Calculated properties

amorphous form of InGaZnO4, O atom (bonded to 2 In, 1 Ga and 1 Zn; 3.44 Å from the defect) at an O vacancy holding one H (charge -1; as H on metal; the missing O was bonded to 3 In and 1 Ga; nearest metals Ga at 1.5 Å, Zn at 1.9 Å, Ga at 2.2 Å, Zn at 3.2 Å and Ga at 3.3 Å) by DFT-r2SCAN (remark: such values missed their lab check; a learned potential made the glass; metals trap two of the electrons, and in HSE06 such forms are almost never as stable as charge +1) -> ¹⁷O NMR quadrupolar coupling parameter C_Q 2.02 MHz, η (EFG) 0.62